First-principles data

1. (11-20)-oriented PbGeSi4 surface [#156], t_film = 4.1 Å: GGA-PBE surface energy σ 0.76 J/m2
2. (10-11)-oriented trigonal Te surface, t_film = 14.8 Å: GGA-PBE (remark: doubtful: it includes the strain energy of another functional's geometry) surface energy σ 0.25 J/m2
3. TiVGe2Si2 [F222], (110) surface, 6.3 Å film: r²SCAN (remark: doubtful: it includes the strain energy of another functional's geometry) surface energy σ 1.58 J/m2
4. VMo3 intermetallic [#65], (010) surface plane, t_film = 8.8 Å: PET-OMAD-S (machine-learned potential) surface energy σ 2.93 J/m2
5. indium gallium antimonide (InGaSb2) [#8], (010) surface plane, t_film = 8.6 Å: PET-OMat-S (machine-learned potential) surface energy σ 0.25 J/m2
6. Os [P63/mmc], (10-10) surface, 11.8 Å film: rev-vdW-DF2 (remark: doubtful: it includes the strain energy of another functional's geometry) surface energy σ 4.02 J/m2
7. KO3Cl [Pnma], (100) surface, 13.8 Å film: PET-MAD-S 1.6 (machine-learned potential) surface energy σ 0.12 J/m2
8. Ti2SiGe [P-6m2], (010) surface, 3.5 Å film: GGA-PBEsol surface energy σ 1.61 J/m2
9. InGaAs2 [P3m1], (11-20) surface, 8.4 Å film: PBE+D3 (remark: doubtful: it includes the strain energy of another functional's geometry) surface energy σ 0.56 J/m2
10. (100)-oriented perovskite NaSbO3 surface [#62], t_film = 8.2 Å: r²SCAN surface energy σ 1.48 J/m2
11. LiNiSSe [P3m1], (11-20) surface, 6.9 Å film: GGA-PBE (remark: doubtful: it includes the strain energy of another functional's geometry) surface energy σ 0.54 J/m2
12. calcium zirconium sulfide (CaZrS3) [#62], (010) surface plane, t_film = 7.4 Å: PET-OMat-S+D3(BJ) (machine-learned potential) surface energy σ 0.89 J/m2
13. gallium aluminum oxide (GaAl3O6) [#148], (11-20) surface plane, t_film = 7.3 Å: PET-MAD-S 1.6 (machine-learned potential) surface energy σ 1.65 J/m2
14. (111)-oriented L12 La3In surface, t_film = 14.7 Å: GGA-PBE surface energy σ 0.72 J/m2
15. (11-20)-oriented Ga3NAs2 surface [#156], t_film = 3.7 Å: GGA-PBEsol surface energy σ 0.26 J/m2
16. (11-20)-oriented hcp Ni surface [#194], t_film = 6.2 Å: GGA-PBE surface energy σ 2.19 J/m2 [lab value: Ni (Fm-3m): mean surface energy = 1.82 J/m²]